formula, symmetry, system, method, calculated lowest direct band-gap energy E_dir [eV], lab value
K2SeBr6, No. 225, +1.5% isotropic strain within the (001) plane, DFT (PBEsol), 1.885, -
BiKF6, No. 132, pressure: 2 GPa, r2SCAN meta-GGA, 3.644, -
GeZrO4, No. 115, pressure: 4 GPa, HSE06@PBE, 2.638, -
B2 CsBr, -, -, HSE06 hybrid DFT, 5.434, "band gap = 7.3 eV (CsCl type, mostly low-temperature values)"